Computed values

| Compound | Symmetry | System | Functional | Remark | Result |
|---|---|---|---|---|---|
| Ta2AlC MAX phase | P63/mmc | - | r²SCAN | not checked against measurements | share of the projected density of states at the Fermi level (Ta s orbitals) 1 %; share of the projected density of states at the Fermi level (Ta p orbitals) 1 %; share of the projected density of states at the Fermi level (Ta d orbitals) 85 %; share of the projected density of states at the Fermi level (Al p orbitals) 6 %; share of the projected density of states at the Fermi level (Al d orbitals) 1 %; share of the projected density of states at the Fermi level (C p orbitals) 5 % |
| gas-phase reaction Rh(EtCp)(chd) → Rh(chd) + EtCp | - | chd: 1,3-cyclohexadiene | CCSD(T)//PBE0-D3(BJ) | not checked against measurements; a structure keeps a stray imaginary mode | reaction enthalpy at 298 K 473.7 kJ/mol |
| amorphous Ga₂O₃ | - | Ga atom (neighbours O at 1.84, 1.85 and 1.86 Å; nearest metal Ga at 2.94 Å; 1.66 Å from the defect) with the most spin in its sphere at an O vacancy (charge +1; the missing O was bonded to 3 Ga; nearest metals Ga at 1.7 Å, Ga at 1.8 Å, Ga at 2.1 Å, Ga at 3.1 Å and Ga at 3.1 Å) | HSE06 on r2SCAN geometries | a learned potential made the glass; this form is never the stable one in HSE06 | net s spin on the atom (in its PAW sphere) 0.129 electrons; net p spin on the atom (in its PAW sphere) 0.117 electrons; net d spin on the atom (in its PAW sphere) 0.008 electrons |
| reaction Al(N(CH3)2)I* → Al(N(CH3)2)* + I* on Al-terminated θ-CuAl2(001) | - | - | optB88-vdW//rev-vdW-DF2 | this method puts whole depositions too far uphill | reaction energy (each species adsorbed separately) 0.56 eV |
| gas-phase dissociation GaMe2(OiPr) → GaMe2 + OiPr | - | - | PBE0-D3(BJ)//ωB97X-D3(BJ) | not checked against measurements | bond dissociation energy at 0 K 3.94 eV |
| hydroxylated α-Al2O3(0001), with 15.3 bridging OH per nm² | - | band of the O-H stretch of hydrogen-bonded OH bonded to two Al (mixed with the O-H stretch of weakly hydrogen-bonded OH bonded to two Al; the highest in wavenumber of 3 such; one mode per cell) at the reacting site after the step O-H* + SiMe3Cl → O-SiMe3* + HCl, 1.4 nm² cell | PBEsol | not checked against measurements; the product may have lower forms | infrared intensity (per cell, field normal to the surface) 140 km/mol |
| first transition state in the aqueous cleavage of the Si-O bond of SiF2-O in the ring SiF2O(SiH2O)4 (a cluster model of SiO2) by acid hydrolysis with H3O⁺ | - | 3 further explicit waters, etchant at 1 mol/L, associative path; at this point: Si-O forms | B3LYP-D4/C-PCM | - | Si-O distance (bond to the leaving group) 1.634 Å; magnitude of the imaginary frequency 141 cm-1; Si-O distance (forming bond) 2.371 Å; angle between the forming bond and the bond to the leaving group 82 degrees |
| amorphous HfO₂ with 6.7×10¹⁴ OH/cm² | - | (cyclopentadienyl)tris(dimethylamido)hafnium adsorbed on a full inhibitor layer of benzenethiol (bound by PhSH + OH* → C6H5S* + H2O; 4.2 per nm²), 1.19 nm² cell | r2SCAN+rVV10 | not checked against measurements; one patch of a glass that a learned potential made | molecular adsorption energy (negative if bound) -0.82 eV |